formula, symmetry, system, functional, calculated band gap [eV]
orthorhombic AgAl2Cu2Ni3, "Pmmm, No. 47", -, r²SCAN+rVV10, 0.00
monoclinic C8H6Se2, "P21/c, No. 14", pressurized to 4 GPa, GLLB-SC, 3.19